DFT results

We ran ωB97M-V//PBE0-D3(BJ) on the gas-phase reaction AlH2(NEt2) → AlH + HNEt2 (remark: not checked against measurements; the program warned about an electronic state) and found that its one-step activation enthalpy at 298 K is 284.5 kJ mol⁻¹, its G_TS − G_reactants at 298 K and 1 bar, single step is 283 kJ mol⁻¹, its G_TS − G_reactants at 500 K and 1 bar, single step is 282 kJ mol⁻¹ and its G_TS − G_reactants at 700 K and 1 bar, single step is 282 kJ mol⁻¹. We ran PW6B95-D3(BJ)//ωB97X-D3(BJ) on the gas-phase reaction Si(CH3)3(N(CH3)2) + Si(NH2)(OSiH3)3 → Si(CH3)3(NH2) + Si(OSiH3)3(N(CH3)2) (second reactant: a molecular model of an amino group on oxide; surface modeled: silicon oxynitride) (remark: not checked against measurements; part of the path wasn't followed, so the barrier may be higher) and found that its H(TS) − H(separated reactants) at 298 K on the singlet (S = 0) surface is 72.0 kJ mol⁻¹.